Computed values

AlGaO<sub>3</sub> (space group R-3c) by GGA-PBE (remark: without LO-TO splitting) → top zone-centre optical mode 691 cm^-1
InTe, 2D slab by DFT-LDA → ionisation energy 5.7 eV